Simulation summary

DFT-r2SCAN run on ScHfNiIr5 (space group No. 123) finished: energy of formation = -0.69 eV/atom
r2SCAN+rVV10 run on RbVCl6 (space group R-3) finished: energy of formation = -1.56 eV/atom